At the ωB97X-D3(BJ) level, the reactant complex of the gas-phase ligand exchange HfH3Cl + AlH3 → HfH4 + AlH2Cl (singlet) shows a Hf-Cl distance (bond that the reaction breaks) of 2.34 Å, a Hf-Cl Mayer bond order (bond that the reaction breaks) of 1.12, a Al-H distance (bond that the reaction breaks) of 1.67 Å, a Al-H Mayer bond order (bond that the reaction breaks) of 0.58, a Hf-H distance (bond that the reaction forms) of 2.09 Å and a Hf-H Mayer bond order (bond that the reaction forms) of 0.37.